Calculated properties

With r2SCAN, we obtain for tetragonal UCoP2 [P4/nmm] a mean density of states in a window of roughly ±0.2 eV centred on EF of 0.731 states/eV per atom, a spin polarization near the Fermi level of 68.20 % and a highest spin magnetic moment among all atomic sites of 2.033 μB.
Calculations on orthorhombic ErSnGe (001) [Cmcm] (film 4.0 angstroms in thickness) with PBEsol yield a mean density of states in a window of roughly ±0.2 eV centred on EF of 2.550 states/eV per atom, a spin polarization near the Fermi level of -87.99 % and a highest spin magnetic moment among all atomic sites of 2.476 μB.